First-principles data

Task: estimate the DFT (r2SCAN) result for Ti in an interstitial position in m-hafnium oxide (N↑ − N↓ equivalent to 1 μB at q = +3 and 0 μB at q = +2) (remark: the spin is unsure; such energies were too low in their lab check).
Answer: Eem^vert (e⁻ capture, initial q = +3) 1.27 eV and E_opt (vertical), electron photoionization to the conduction band from charge +2 2.98 eV

Task: estimate the HISS result for a pair made of a C vacancy and a B-for-Si substitution in 4H-silicon carbide (at the h site of C and the k site of Si, spin moment 1 μB in charge state 0 and 0 μB in charge state -1) (remark: such values missed their lab check).
Answer: Eem^vert (e⁻ capture, initial q = 0) 0.16 eV, E_opt (vertical), electron photoionization to the conduction band from charge -1 1.17 eV, vertical emission energy for radiative capture of a hole by the defect in charge state -1 2.51 eV and vertical photoionisation energy for hole release from charge state 0 3.52 eV

Task: estimate the DFT (r2SCAN) result for a Zr vacancy in HZO (Pc) (total spin moment of 1 μB in the -3 charge state and 0 μB in the -4 charge state, with a metastable structure in the -4 charge state) (remark: one charge is never the lowest (negative U); the host also self-traps holes; such energies were too low in their lab check).
Answer: vertical emission energy for radiative capture of a hole by the defect in charge state -4 0.26 eV and vertical photoionisation energy for hole release from charge state -3 2.62 eV

Q: What does HISS give for a Cr-for-Ga substitution in wurtzite gallium nitride (N↑ − N↓ equivalent to 3 μB at q = 0 and 4 μB at q = -1) (remark: such values missed their lab check)?
A: The Eem^vert (e⁻ capture, initial q = 0) is 0.11 eV, the E_opt (vertical), electron photoionization to the conduction band from charge -1 is 1.74 eV, the vertical emission energy for radiative capture of a hole by the defect in charge state -1 is 2.32 eV and the vertical photoionisation energy for hole release from charge state 0 is 3.95 eV.

Task: estimate the hybrid DFT (HSE06) result for a Se-for-Si substitution in zinc blende SiGe (ordered alloy, total magnetic moment 0 μB for q = +2 and 1 μB for q = +1) (remark: such energies were too low in their lab check).
Answer: Eem^vert (e⁻ capture, initial q = +2) 0.63 eV, E_opt (vertical), electron photoionization to the conduction band from charge +1 0.70 eV, vertical emission energy for radiative capture of a hole by the defect in charge state +1 0.40 eV and vertical photoionisation energy for hole release from charge state +2 0.46 eV

Q: What does HISS give for a Tc-for-Ga substitution in monoclinic gallium oxide (gallium site having 4 oxygen neighbours, mean distance 1.84 Å, excess of spin-up over spin-down worth 1 μB at charge +3 and 2 μB at charge +2, charge +2 relaxed to a metastable form) (remark: the host also self-traps holes; such values missed their lab check)?
A: The vertical emission energy for radiative capture of a hole by the defect in charge state +2 is 0.14 eV and the vertical photoionisation energy for hole release from charge state +3 is 2.59 eV.

Task: estimate the hybrid DFT (HSE06) result for Sb on Al's site in α-Al2O3 (R-3c) (net spin 0 μB at charge +2 and 1 μB at charge +1) (remark: one charge is never the lowest (negative U); such energies were too low in their lab check).
Answer: Eem^vert (e⁻ capture, initial q = +2) 1.78 eV, E_opt (vertical), electron photoionization to the conduction band from charge +1 5.60 eV, vertical emission energy for radiative capture of a hole by the defect in charge state +1 2.51 eV and vertical photoionisation energy for hole release from charge state +2 6.33 eV

Q: What does HISS give for an In vacancy in IGZO (P2/m) (cations ordered, In site, first shell of 6 O with mean distance 2.19 Å, m_tot = 1 μB at q = 0 and 2 μB at q = -1, metastable (not lowest-energy) state at q = 0) (remark: may be a broken-symmetry spin state; one charge is never the lowest (negative U); such values missed their lab check)?
A: The Eem^vert (e⁻ capture, initial q = 0) is 1.33 eV and the vertical photoionisation energy for hole release from charge state 0 is 2.71 eV.

Q: What does HISS give for a pair made of H in an interstitial position and Fe in an interstitial position in diamond cubic silicon (total spin moment of 2 μB in the +1 charge state and 3 μB in the 0 charge state, with a metastable structure in the 0 charge state) (remark: such values missed their lab check)?
A: The Eem^vert (e⁻ capture, initial q = +1) is 0.07 eV, the E_opt (vertical), electron photoionization to the conduction band from charge 0 is 1.04 eV, the vertical emission energy for radiative capture of a hole by the defect in charge state 0 is 0.38 eV and the vertical photoionisation energy for hole release from charge state +1 is 1.35 eV.

Task: estimate the HISS result for Pt in an interstitial position in quartz (silica) (P3_221) (total spin moment of 1 μB in the -1 charge state and 0 μB in the -2 charge state, with a metastable structure in the -1 charge state) (remark: one charge is never the lowest (negative U); such values missed their lab check).
Answer: Eem^vert (e⁻ capture, initial q = -1) 2.65 eV, E_opt (vertical), electron photoionization to the conduction band from charge -2 4.75 eV, vertical emission energy for radiative capture of a hole by the defect in charge state -2 4.22 eV and vertical photoionisation energy for hole release from charge state -1 6.32 eV

Task: estimate the hybrid DFT (HSE06) result for a Pt-for-Si substitution in β-silicon nitride (N↑ − N↓ equivalent to 0 μB at q = 0 and 1 μB at q = -1) (remark: such energies were too low in their lab check).
Answer: Eem^vert (e⁻ capture, initial q = 0) 2.92 eV, E_opt (vertical), electron photoionization to the conduction band from charge -1 4.50 eV, vertical emission energy for radiative capture of a hole by the defect in charge state -1 1.27 eV and vertical photoionisation energy for hole release from charge state 0 2.85 eV

Task: estimate the HISS result for a Te-for-O substitution in monoclinic zirconia (oxygen site having 3 zirconium neighbours, mean distance 2.09 Å, excess of spin-up over spin-down worth 1 μB at charge +3 and 0 μB at charge +2, charge +3 relaxed to a metastable form) (remark: it has rearranged away from the named sites; one charge is never the lowest (negative U); the host also self-traps holes; such values missed their lab check).
Answer: vertical emission energy for radiative capture of a hole by the defect in charge state +2 1.49 eV and vertical photoionisation energy for hole release from charge state +3 3.54 eV